{"formula": "GaMe3 adsorbed on fluorinated bixbyite In2O3(111), with 3.4 bridging F per nm²", "case": "coverage 0.56 per nm², intact", "xc": "r2SCAN+rVV10", "remark": "at best metastable, as a reacted form is lower in r2SCAN+rVV10", "shortest C-In bond length between adsorbate and surface [Å]": 2.43, "shortest Ga-O bond length between adsorbate and surface [Å]": 2.01, "largest change in gallium-carbon bond length on adsorption [Å]": 0.213}